Computed values

| Formula | Theory | Remark | Thermochemical threshold Eth(0 K) [eV] |
|---|---|---|---|
| the gas-phase dissociative ionization e⁻ + BBrI2 → BI2⁺ + Br + 2 e⁻ | ωB97M-V//ωB97X-D3(BJ) | not checked against measurements | 10.93 |
| the gas-phase dissociative ionization e⁻ + NbF3Cl2 → NbF2Cl2 + F⁺ + 2 e⁻ | PBE0-D3(BJ)//ωB97X-D3(BJ) | not checked against measurements | 22.18 |
| WSF3 + F⁺ + 2e⁻ channel in the electron ionization of gas-phase WSF4 | r²SCAN-D4//ωB97X-D3(BJ) | not checked against measurements | 23.13 |
| gas-phase dissociative ionization e⁻ + In(C5Me5)Me → InMe⁺ + C5Me5 + 2 e⁻ | ωB97M-V//ωB97X-D3(BJ) | not checked against measurements | 8.34 |